First-principles data

| formula | symmetry | system | method | remark | result |
|---|---|---|---|---|---|
| orthorhombic lanthanum indate | - | In interstitial | r²SCAN with HSE06 band edges | further charges may be stable | E(+3/+1) - E_VBM 3.05 eV; E_CBM - E(+3/+1) 1.25 eV |
| monoclinic B5NaO9Pb | P2_1/c | substitutional Bi impurity at the Pb site | DD-RSH-CAM | - | E(+1/0) - E_VBM 5.03 eV; E_CBM - E(+1/0) 2.81 eV; E(0/-1) - E_VBM 5.98 eV; E_CBM - E(0/-1) 1.87 eV |
| cubic Mg3Te4Zn | P-43m | missing Mg atom | r²SCAN+rVV10 with HSE06 band edges | further charges may be stable | number of unpaired electrons in the +3 charge state 1; number of unpaired electrons in the +2 charge state 0.00; number of unpaired electrons in the 0 charge state 0.00; number of unpaired electrons in the -1 charge state 1; number of unpaired electrons in the -2 charge state 0.00 |
| tetragonal CdMgTe2 | I-42d | (102) facet, terminated by CdMgTe2 over CdMgTe2 | r²SCAN+rVV10 | - | outward displacement of the outermost Te atoms relative to the slab centre 0.21 Å; outward displacement of the outermost Cd atoms relative to the slab centre -0.59 Å; outward displacement of the outermost Mg atoms relative to the slab centre -0.53 Å |
| hexagonal zinc telluride (ZnTe) | P6_3mc | antisite Te on the Zn sublattice, 2b site (1/3, 2/3, 0.75) | r²SCAN+rVV10 with HSE06 band edges | further charges may be stable | number of unpaired electrons in the +2 charge state 0.00; number of unpaired electrons in the +1 charge state 1; number of unpaired electrons in the 0 charge state 0.00; number of unpaired electrons in the -2 charge state 0.00 |
| CaNi2Al8 | Pbam | (110) surface, ending in 3 Al over Al and, on the other side, ending in Al over Al | r2SCAN meta-GGA | - | average surface energy of the two slab faces 1.18 J/m^2; mean surface stress (fxx + fyy)/2 (tension positive) 1.7 N/m |
| double perovskite O6SbScSr2 | P2_1/c | substitutional Zr impurity at the Sc site | DD-RSH-CAM | - | E(+1/-1) - E_VBM 6.09 eV; E_CBM - E(+1/-1) 1.24 eV |
| HgZnS2 | P-4m2 | interstitial H | DD-RSH-CAM | - | E(+1/0) - E_VBM 1.91 eV; E_CBM - E(+1/0) 0.00 eV |